{"compound": "C₁₀H₁₀Br₄", "space_group": "P2₁/c, monoclinic", "system": "pressurized to 2 GPa", "method": "HSE06+D3(BJ)", "theoretical smallest direct gap [eV]": 3.811}
{"compound": "CBr2Se4", "space_group": "Pna21", "system": "at 1 GPa", "method": "HSE06+D3(BJ)", "theoretical smallest direct gap [eV]": 2.219}
{"compound": "ordered Be₂ZnSe₂.₅Te₀.₅", "space_group": "P3m1, trigonal", "system": "+1% isotropic strain within the (0001) plane", "method": "HSE", "theoretical smallest direct gap [eV]": 2.874, "energy relative to the unstrained cell [meV/atom]": 1.663, "mean in-plane stress, positive in tension [GPa]": 1.472}
{"compound": "Mg3Cd2S2Te3", "space_group": "Cm", "method": "SCAN", "theoretical smallest direct gap [eV]": 1.641}